formula & space group & case & method & remark & result \\
\hline
monoclinic Cs$_{3}$Mg$_{3}$Br$_{7}$Cl$_{2}$ & C2/m, No. 12 & - & revTPSS & - & computed band gap 4.29 eV \\
orthorhombic Ta$_{2}$SiGe & Imm2, No. 44 & antimony incorporated on the silicon sublattice, on 1 of 8 sublattice sites & MACE-MPA-0 (machine-learned potential) & doubtful: it relaxed to a cell whose proportions differ from the given one's by over 8% & energy of substitution 1.54 eV \\
Sn3Ge6Si & Cm & - & PBE & - & a-axis length 7.362 Å; cell length b 4.251 Å; unit cell dimension c 17.49 Å \\
W2NbS4Se2 & Cm & Cl substituting for S (site 3 of 4), 25% Cl & PBE & doubtful: the average over energy may be far from the value at the Fermi level itself, and can even change the other way & electronic density of states near the Fermi level (within about 0.4 eV) 0.025 states/eV per atom \\